Calculated properties

When Mg diffusion in bulk fcc Ir is calculated with GGA-PBEsol (remark: the same calculation in r2SCAN missed its lab check), the vacancy-mediated migration barrier of substitutional Mg on Ir sites, as an Mg–vacancy pair is 2.75 eV.